Computed values

Calculations on an O atom (of a hydroxyl; neighbours Zn at 2.00 Å (which has 4 O), Zn at 2.15 Å (4 O), In at 2.18 Å (6 O); H at 0.979 Å; 0.98 Å from the defect) at interstitial H (charge +1; as a hydroxyl; nearest metals Zn at 2.5 Å, Zn at 2.5 Å, In at 2.6 Å, Zn at 2.7 Å and Ga at 3.1 Å) in amorphous InGaZnO4 with LAK with a full core hole on r2SCAN geometries (remark: such values missed their lab check; a learned potential made the glass; includes a lasting rearrangement of the glass) yield a change in oxygen K-edge X-ray absorption onset energy from that of the same atom without the defect of 1.57 eV and a defect-induced shift of the same atom's O K-edge absorption centroid of 0.94 eV.